Calculated properties

Compound  Space group  System  Functional  Remark  Ionization potential [eV]
Al2SSe2 (110) surface  Imm2, #44  10.8 Å thick film  HISS  -  7.41
VTa2O6 (100) surface  P42/mnm, #136  4.8 Å thick film  r2SCAN+rVV10  not the ground state  5.58
Mo2S3Te  -  vanadium at the molybdenum position (next to 4 S and 2 Te) in a sheet, 1/12 substitution  r²SCAN  doubtful  6.06
BiNa2Rb (100) surface  Pmmn, #59  10.9 Å thick film  r2SCAN+rVV10  -  3.32
GaSF  -  isolated sheet  r2SCAN+D3(BJ)  doubtful  7.37
triclinic copper tungstate (110) surface  -  10.3 Å thick film  HSE  not the ground state  7.98
GaTaO4 (gallium tantalate)  C2/m, #12  (001) face, 6.4 Å thick film  GGA-PBEsol  -  6.96
VAgRb2Se4 (100) surface  Fddd, #70  4.4 Å thick film  GGA-PBEsol  -  3.79
SiSn (001) surface  Pnnm, #58  H-capped slab of thickness 10.6 Å  GGA-PBEsol  -  4.65
ZrIn2I6  R-3, #148  isolated sheet, 4L  HSE  -  5.94
HgIn4As4Se  R3m  (11-20) surface, 4.3 Å film  HSE  -  5.66
GaAlAsSb  Pmm2  (100) surface, 10.5 Å film  GGA-PBEsol  -  4.69